a shorted capacitor of polar (Pca21) HfO2 (111) between Ru(0001) electrodes, 6 cation planes thick, hcp Ru strained to fit the film, abrupt single-domain model, polarization counted from cubic fluorite, with 1/2 O added and 1/2 H added for each outermost cation at its top interface, at the top electrode by PBEsol with a finer k-mesh on r²SCAN+rVV10 geometries (remark: the same calculation in r2SCAN+rVV10 missed its lab check; includes any change in the interface's bonding) -> switching-induced shift of the electron injection barrier (P away from minus toward the electrode) 0.14 eV